DFT results

tetragonal AlPO4 (I-4) by r2SCAN => total-energy difference E − E_P3121 5.78 meV atom⁻¹
trigonal TiO2 (P3221) by r2SCAN => total-energy difference E − E_P3121 0.00 meV atom⁻¹